## gas-phase dissociative electron attachment e⁻ + PMe2(iPr) → PMe(iPr)⁻ + CH3
CCSD(T)//ωB97X-D3(BJ) results
remark: not checked against measurements
thermochemical threshold energy at 0 K: 2.33 eV